formula & space group & system & theory & remark & specific surface energy [J m-2] \\
\hline
BaIr4Ge6 & I-42m, tetragonal & (001) surface plane, 9.0 Å film & r²SCAN-L & doubtful: it includes the strain energy of another functional's geometry & 0.87 \\